Calculated properties

| Formula | Space group | Functional | Mean Bader effective charge QB of U [e] | Mean Bader effective charge QB of Pt [e] | Mean Bader effective charge QB of Sn [e] |
|---|---|---|---|---|---|
| intermetallic UPtSn | P-62m | r²SCAN | 1.53 | -1.59 | 0.07 |